Calculated properties

Calculations on an N dangling bond (backed by two Si) with added Cl near the interface of nitrided SiO2 on Si(001) (z = 2.0 Å into amorphous SiO$_2$, with z = 0 at interface 2) with r²SCAN (remark: one site in one model; shallow levels aren't counted; a lower structure may be missing) yield a stable charge across the gap of Si of 0.00 e.